First-principles data

the reaction CH2C(C)CH2O* + O* → CH2C(C)CHO* + OH* on Ru(10-15) by harmonic transition-state theory on rev-vdW-DF2 (remark: this method missed its lab check on barriers) -> log10 of the forward rate constant in s⁻¹ (200 °C, per site at unit coverages) -1.8, log10 of the forward rate constant in s⁻¹ (300 °C, per site at unit coverages) 0.7, log10 of the forward rate constant in s⁻¹ (400 °C, per site at unit coverages) 2.4, log10 of the backward rate constant in s⁻¹ (300 °C, per site at unit coverages) 1.0
*SiF₃N(CH₃)₂ → *SiF₂N(CH₃)₂ + *F on t-MoSi₂(112) (tetragonal phase, Si-terminated) by harmonic transition-state theory on optB88-vdW//rev-vdW-DF2 (remark: the same calculation in rev-vdW-DF2 missed its lab check on barriers) -> log10 of the forward rate constant in s⁻¹ (200 °C) 6.3, log10 of the forward rate constant in s⁻¹ (300 °C) 7.2, log10 of the forward rate constant in s⁻¹ (400 °C) 7.8, log10 of the backward rate constant in s⁻¹ (300 °C, per site at unit coverages) -1.1, log10 of the reaction probability per collision from the gas (300 °C) -3.5
dissociation of adsorbed HF into adsorbed F and H on Ir(111) by harmonic transition-state theory on rev-vdW-DF2 (remark: this method missed its lab check on barriers) -> log10 of the forward rate constant in s⁻¹ (200 °C) 7.0, log10 of the forward rate constant in s⁻¹ (300 °C) 7.7, log10 of the forward rate constant in s⁻¹ (400 °C) 8.2, log10 of the backward rate constant in s⁻¹ (300 °C, per site at unit coverages) 8.2, log10 of the reaction probability per collision from the gas (300 °C) -4.4
formation of SiHN(CH₃)₂* and an adsorbed hydrogen atom from SiH₂N(CH₃)₂* on silicon-terminated C49-type TiSi₂(021) (Miller indices for a < c < b) by harmonic transition-state theory on r2SCAN+rVV10//rev-vdW-DF2 (remark: the same calculation in rev-vdW-DF2 missed its lab check on barriers) -> log10 of the forward rate constant in s⁻¹ (200 °C) 10.8, log10 of the forward rate constant in s⁻¹ (300 °C) 11.2, log10 of the forward rate constant in s⁻¹ (400 °C) 11.5, log10 of the backward rate constant in s⁻¹ (300 °C, per site at unit coverages) 6.6